Simulation summary

jeppeite (K$_2$Ti$_6$O$_{13}$), at 600 K by r2SCAN meta-GGA → frequency below which heat is carried (50%) 73 cm-1, frequency below which heat is carried (90%) 345 cm-1
CsNiF3 (R-3m) by r2SCAN+U → isochoric specific heat at 298 K 0.448 J/(g K)
SrMoO$_4$ (Cmcm, no. 63) by r2SCAN meta-GGA → isochoric specific heat at 298 K 0.463 J/(g K)
SrCa$_2$WO$_6$ (R3, no. 146) by r2SCAN meta-GGA → mean phonon frequency (Sr) 148 cm-1, mean phonon frequency (Ca) 225 cm-1, mean phonon frequency (W) 183 cm-1, mean phonon frequency (O) 419 cm-1
Ba2CuGe2O7 (P-421m) by r2SCAN and HSE06 → electronic permittivity 3.10, ionic permittivity 6.45, refractive index 1.76, birefringence 0.045, reflectance below the gap 0.076, electronic polarisability 19.3 Å³ per formula unit
BaYSe2F (P4/mmm) by r2SCAN + SOC → undoped Seebeck coefficient (a, 900 K) -286 μV/K, undoped Seebeck coefficient (c, 900 K) -366 μV/K
tetragonal TiMnGeO6 (P4_2nm), 600 K by r2SCAN+U → frequency below which heat is carried in 100 nm grains (50%) 134 cm-1, frequency below which heat is carried in 100 nm grains (90%) 332 cm-1
Ag2CdZn3Ga2S8 (P1), at 300 K by r2SCAN meta-GGA → cubic forces at classical thermal displacements percent of harmonic 21, four phonon percent of heat carrying phonons scattering 21, tunnelling percent of conductivity 4